crystal, case, functional, remark, result
otherwise H-covered Si(110), "band of the Si-Si stretch of SiH3 bonded to Si (mixed with the motion of the slab's own bonds; Si-Si stretch of SiH2 bonded to two Si; one mode per cell) at the reacting site before the step Si2H5* → SiH* + SiH4(g) (at two bonded surface atoms (Si-Si2H5 and Si-H)), 1.3 nm² cell", r2SCAN+rVV10, -, mean length of the stretching bonds 2.340 Å; Cartesian force constant between the bond's two atoms (along the bond) 9.3 eV/Å²
"hydroxylated MgO(111), with 13.1 bridging OH per nm²", "band of the O-H stretch of weakly hydrogen-bonded OH bonded to three Mg and Mo (2 modes per cell) at the reacting site after the step O-H* + MoO2Cl2 → O-MoO2Cl* + HCl, 0.9 nm² cell", r2SCAN+rVV10, the product may have lower forms, mean length of the stretching bonds 0.964 Å; Cartesian force constant between the bond's two atoms (along the bond) 48.2 eV/Å²; hydrogen-bond length from H to Cl 2.51 Å